According to PBEsol, Ti3VC2P2 (P-3m1, No. 164) has a volume of 11.8 Å³ per atom. At the r²SCAN+rVV10 level, TaCo2Al5 (I4/mmm, No. 139) (at 6 GPa) shows a density of states within about 0.2 eV of the Fermi level of 0.144 states/eV per atom. According to HSE06, SrGe5Te6 (C2/m) has a formation energy of -0.29 eV per atom. According to HSE06, Rb2TiWN4 (I-4) (+1% biaxial strain in the (001) plane) has a calculated band gap of 2.68 eV.